Simulation summary

aqueous cleavage of the Ti-N bond of Ti(NH2)3-NHTi(NH2)3 (a cluster model of a nitrogen-rich nitride of Ti) by acid hydrolysis with H3O⁺, 3 additional explicit water molecules, 1 M etchant, hydrolysis; ωB97M-V/C-PCM//B3LYP-D4 (remark: this method missed its lab check; the metal has fewer neighbors than in many solids, so may react far more easily than its film; the metal may hold too few waters; ωB97M-V's barriers on metals are below measured ones; forms with a further bridge, which can be much lower, were left out); log10(k_Eyring/s⁻¹) per bond at 25 °C with 1 mol/L etchant: 4.2
surface reaction CH3CH2OH(ads) → CH2CH2OH(ads) + H(ads) on Ir(111) precovered with 1.9 ethylcyclopentadienyl groups per nm², supercell area of 1.61 nm²; rev-vdW-DF2; transition-state C–H bond length for the bond being broken: 1.44 angstrom; ν‡ (magnitude of the imaginary frequency, fixed slab): 807 cm-1; q_ads(TS), net Bader charge: 0.02 e; zero-point energy correction to the forward activation energy: -0.11 eV
zinc-blende GaAs in F-43m, Te on As's site next to a vacancy of Ga, charge -1, spin 1/2, about Cs symmetry, nucleus: As with 3 Ga at 2.45 Å, with the most spin; r2SCAN on HSE06 geometries (remark: sensitive to the k-mesh); N↑ − N↓ in the atom's Voronoi cell: 0.406 electrons
bare TiC(100), ordered monolayer of the carboxylic acid C9H18O2 (R-COOH → RCOO* + ½ H2, R = octyl); BEEF-vdW on rev-vdW-DF2 geometries (remark: this kind of calculation missed its lab check); surface coverage that minimizes the energy per molecule (out of 3.57, 4.29 and 5.36): 4.29 molecules/nm²
pristine (110) facet of GaP, reaction H2S(g) → SH* + H* (dissociative adsorption; SH goes to the Ga atom and H to the P atom) at two bonded surface atoms (bare Ga and bare P), cell area 1.25 nm²; r2SCAN+rVV10 (remark: charges from the smooth valence density); transition-state Bader charge of the reacting phosphorus atom: -0.73 e; transition-state Bader charge of the reacting gallium atom: 0.92 e; transition-state Bader charge of the reacting sulfur atom: -0.27 e; transition-state Bader charge of the reacting hydrogen atom: 0.11 e
hexagonal lanthanum sesquioxide, Sn at the La position, charge -2, spin 1/2, about C1 symmetry, nucleus: Sn with 3 O at 2.27 to 2.31 Å, part of the defect and with the most spin; HSE06 (remark: this charge is never the stable one; the isotropic part lacks core polarization); tin-119 hyperfine tensor eigenvalue with the smallest absolute value: 49.8 MHz; ¹¹⁹Sn HFC tensor principal value (second largest in magnitude): 1264 MHz; principal ¹¹⁹Sn hyperfine coupling constant of largest magnitude: 1278 MHz
Si0.5Ge0.5(100)-2×1 passivated with one chlorine atom per dimer atom, one impact of a neutral 25 eV Ar atom, incident along the surface normal, aim point 0.1 Å from the topmost Si, trajectory 0.64 Å from Cl (1.9 Å above the top) and 0.10 Å from a top Si, T = 0 K, depth measured down from the topmost host atom (negative above); r2SCAN molecular dynamics (remark: one trajectory, not a mean); total kinetic energy of the slab atoms after 507.3 fs: 5.85 eV; total kinetic energy of the slab atoms after 675.3 fs: 3.62 eV
reaction Hf(N(CH3)2)3(Cp)* → Hf(N(CH3)2)3* + (Cp)* on Si-terminated HfSi(210) (axes b < c < a); r2SCAN+rVV10//rev-vdW-DF2 (remark: the same calculation in rev-vdW-DF2 missed its lab check; DFT didn't follow the whole path); Ea from the adsorbed reactant: 0.48 eV; TS energy vs. gas-phase reactant: -1.32 eV
bare Ta(110), Si atom (in C3H9Si; bonded to 3 C, and to 3 Ta of the surface) of reacted SiMe3Cl (split into C3H9Si (on Ta) and Cl (on Ta)), coverage 0.81 per nm²; RPBE ΔSCF on r2SCAN+rVV10 geometries (remark: not checked against measurements; other products may be lower); vacuum-referenced Si 2p3/2 binding-energy shift (work function of the adsorbate-free surface added) vs. Si bonded to 3 C and Cl in gas-phase trimethylsilyl chloride: -2.32 eV
the aqueous cleavage of the Si-N bond of SiCl(OH)2-NHSiH3 (a cluster model of nitride with leftover Cl) by H2PO4⁻, 3 further explicit waters, etchant at 1 mol/L, associative path; PBE0-D3(BJ)/SMD//B3LYP-D4 (remark: this method missed its lab check); relative Gibbs energy of the pre-reactive complex (25 °C, separated reactants as zero): -0.4 kJ/mol; G_rel of the 1st TS (forming Si–O bond, 25 °C, zero at separated reactants): 17.4 kJ/mol; ΔG(INT1, adduct) at 25 °C relative to separated reactants: 2.4 kJ/mol; G_rel of the 2nd TS (H transfer, 25 °C, reference: reactants at infinite separation): 20.6 kJ/mol; Gibbs free energy change from the separated reactants to the second intermediate, an adduct, at 25 °C: -9.6 kJ/mol; ΔG‡ for Si-N bond cleavage via TS3 measured from the separated reactants at 25 °C: 10.3 kJ/mol
Ti(N(CH3)2)4 on Ti5Si3 (0001), Si/Ti-terminated; rev-vdW-DF2 (remark: this method missed its lab check); adsorption energy E_ads (negative = bound): -3.28 eV; formation energy relative to Ti(s), CH4(g), NH3(g) and H2(g): 2.52 eV
hydroxylated α-cristobalite SiO2(101) (single silanols, 4.9 OH/nm²), band of the antisymmetric deformation of CH3 bonded to O (2 modes per cell) at the reacting site after the step O-H* + SiMe3(OMe) → O-SiMe2(OMe)* + CH4, 1.6 nm² surface cell; PBEsol (remark: not checked against measurements; the product may have lower forms; rough, from few k-points); absolute IR intensity A per cell (E ∥ surface, both directions summed): 20 km/mol
HfO2/SiO2 gate stack on Si(110), O atom (bonded to 1 H at 0.96 Å and 2 Hf at 2.00 to 2.33 Å; bonded to the added H; 2.9 Å into the amorphous HfO2 from the SiO2/HfO2 interface nearest the channel's lower face) at interstitial H (charge +1; 2.4 Å into the amorphous HfO2 from the SiO2/HfO2 interface nearest the channel's lower face) in a stack; HSE06 ΔSCF (remark: atoms' shifts narrowly missed their lab check; one small model of the interface; includes this model's interface dipole); O 1s XPS peak shift on the binding-energy scale, measured from the mean position inside the defect-free amorphous SiO2 covering the top of the channel: -0.26 eV
monoclinic zirconium(IV) oxide in P2_1/c, No. 14, Ti–La defect pair (Ti_{Zr}–La_{Zr}), spin-1/2 center with charge 0 and roughly C1 symmetry; HSE06 (remark: a lower, rearranged state exists); total spin-up minus spin-down population of the La atoms: 0.01 electrons; total spin-up minus spin-down population of the O atoms: 1.04 electrons; total spin-up minus spin-down population of the Ti atoms: -0.02 electrons; total spin-up minus spin-down population of the Zr atoms: -0.03 electrons
bare β-Ga2O3(010), surface O atom (bonded to 2 Ga, and to Al of the adsorbate; level with the adsorbate-free surface's top heavy atom) beside reacted AlMe3 (split into C2H6Al (on Ga and O) and CH3 (on Ga)), coverage 0.73 per nm²; r2SCAN on r2SCAN+rVV10 geometries (remark: the surface is metastable, as it has a lower form; other products may be lower); atoms-in-molecules (AIM) charge on O in the ground state: -1.45 e; net Bader charge of the core-ionized oxygen atom, core-hole charge included: -0.86 e
HfO2 in Pca21, Al on Hf's site, net spin 1 μB at charge 0 and 0 μB at charge -1; r2SCAN (remark: the same atoms are lower as another defect); configuration-coordinate difference ΔQ between the q = 0 and q = -1 equilibrium geometries: 2.92 amu^½ Å; maximum displacement of any atom between the q = 0 and q = -1 geometries: 0.18 angstrom
the gas-phase insertion SiCl(CH3)3 + SiHCl → CH3SiHClSiCl(CH3)CH3; PBE0-D3(BJ)//ωB97X-D3(BJ) (remark: the same calculation in ωB97M-V missed its lab check on activation energies); activation enthalpy at 298 K relative to the separated reactants on the singlet surface: 39.0 kJ/mol
short-circuited Ru(0001)/ZrO2(111)/Ru(0001) capacitor with a polar Pca2_1 film, 6 cation planes thick, hcp Ru strained to fit the film, abrupt single-domain model, polarization counted from cubic fluorite, with 1/2 O added for each outermost cation at its top interface, polarized away from the top interface; HSE06 band edges on the r2SCAN+rVV10 line-up (remark: this method missed its lab check); electron injection barrier at the electrode from which the polarization points away: 2.53 eV; electron SBH at the interface on the head side of the polarization vector: 2.31 eV; p-type SBH (polarization away from the interface): 2.98 eV; Φp (P pointing toward the interface): 3.20 eV
gas-phase dissociative electron attachment e⁻ + Co(NH2)(iPr-amd) → Co(NH2) + iPr-amd⁻, iPr-amd: N,N'-diisopropylacetamidinato; B2GP-PLYP-D3(BJ)//ωB97X-D3(BJ) (remark: not checked against measurements); thermochemical threshold at 0 K: 2.39 eV
6-layer WSe2 with AbA BcB AbA BcB CaC BcB stacking, stacking written from the bottom layer up, anion sites capitalized; r2SCAN+rVV10; a (fixed at the monolayer value): 3.303 angstrom; electrostatic potential step Δφ across the slab (vacuum above minus below): -49.2 mV; out-of-plane 2D polarization (positive upward): -0.436 pC/m
aluminium nitride in P6_3mc, No. 186, N-site C at an a+c mixed threading dislocation (TMD), 1/3⟨11-23⟩ dislocation on (1-100), line parallel to [0001], energetically preferred core among those found, defect–defect distance along the line 10.0 Å; dielectric-dependent r2SCAN hybrid on r2SCAN geometries (remark: the same calculation in r2SCAN missed its lab check in Si; may not be converged with the cell's size); defect–dislocation binding energy for q = -1, positive for attraction: 1.10 eV
gaseous BMe2(O2CH), name: (formato)dimethylborane; binary-encounter-Bethe (BEB) theory on G0W0 levels//ωB97X-D3(BJ) (remark: this method missed its lab check); peak value of the total electron ionisation cross-section Q_ion: 13.1 Å²
bixbyite In2O3 in Ia-3, N on O's site next to Zn on In's site, charge -1, spin 1/2, on the In site with 6 O at a mean 2.19 Å, about C1 symmetry; HSE06; total spin-up minus spin-down population of the In atoms: -0.02 electrons; total spin-up minus spin-down population of the N atoms: 0.89 electrons; total spin-up minus spin-down population of the O atoms: 0.11 electrons; total spin-up minus spin-down population of the Zn atoms: 0.02 electrons
interfacial Mg at coincident Mo(110)/TiN(001), areal solute density 1/0.84 nm⁻², commensurate 12:10 surface cells, θ = 26.2°, ε(TiN) = -1.9%, -4.1%; PBEsol (remark: the same calculation in r2SCAN missed its lab check; an idealized interface, with no sites tried inside the TiN; the fracture surfaces are metastable); ΔW_sep per solute atom (Rice-Wang), solute on the Mo fracture surface, negative for embrittlement: -1.38 eV